{"formula": "IrCdSr2O6", "sg": "P21/c", "xc": "r2SCAN shifted to the HSE06 gap", "refractive index at 589 nm (at 36° from a)": 2.74, "refractive index at 589 nm (at 15° from c)": 2.75, "refractive index at 589 nm (at 26° from b)": 2.96}
{"formula": "Ga7Ni16Zr6", "sg": "Fm-3m", "xc": "r2SCAN", "states at the Fermi level [per eV per atom]": 0.75}
{"formula": "CrTlS2", "sg": "P21/m", "xc": "r2SCAN", "hole mass (at 15° from the normal to the bc plane) [m_e]": 1.1, "hole mass (along b) [m_e]": 1.6, "hole mass (at 15° from c) [m_e]": 4.7}
{"formula": "YCeCl5", "sg": "P21/m", "xc": "r2SCAN+U", "electrons per atom (filled shells, Cl 3p)": 5.4, "band centre from the valence band top (filled shells, Cl 3p) [eV]": -5.25}
{"formula": "Cs3Er2YS6", "sg": "C2/m", "xc": "r2SCAN+rVV10 shifted to the HSE06 gap", "refractive index at long wavelengths": 2.17, "electronic permittivity": 4.72, "refractive index at 589 nm": 2.27, "birefringence at long wavelengths": 0.049, "birefringence at 589 nm": 0.061, "Abbe number": 16}
{"formula": "GeSe", "sg": "R-3m", "experimental value": "GeSe (Pnma): refractive index = 4.25 (at 589 nm)", "xc": "r2SCAN+rVV10 shifted to the HSE06 gap", "refractive index at 589 nm (across c)": 4.17, "refractive index at 589 nm (along c)": 4.43}
{"formula": "PaS3", "sg": "P21/m", "xc": "r2SCAN+rVV10", "volume [Å³ per atom]": 23.2}
{"formula": "TaCo2LaBa2O8", "sg": "P2/m", "xc": "r2SCAN+U", "sizes of spin moments (with spin-orbit coupling, Co) [μB]": 2.46}